compound & space group & case & functional & remark & phonon frequency at 50% cumulative lattice thermal conductivity [THz] & phonon MFP at 50% thermal conductivity accumulation [nm] \\
\hline
zinc-blende Ge$_{0.5}$Si$_{0.5}$ & - & interstitial Fe (Fe$_\text{i}$), RTA at 300 K, ordered configuration, 1×10²⁰ cm⁻³ defects in the +1 charge state with 3 unpaired electrons each, without scattering by free carriers & r2SCAN + T-matrix and Boltzmann transport & this method missed its lab check on dopants that give free carriers; leaves out scattering by the defect's spin or reorientation; rough, as its electronic state depends on the k-points; the real, disordered material conducts heat much less well & 1.5 & 710 \\
zinc-blende GaAs & F-43m & interstitial Zn, charge +1, 1 unpaired electron, no free-carrier scattering, 1e20 defects/cm³, 300 K, relaxation-time approximation & HSE06 (partly with r2SCAN force constants) + T-matrix and Boltzmann transport & the same calculation in r2SCAN missed its lab check on dopants that give free carriers; the defect's scattering is probably a little low; leaves out scattering by the defect's spin or reorientation; from a small supercell, whose images affect the defect strongly & 1.4 & 230 \\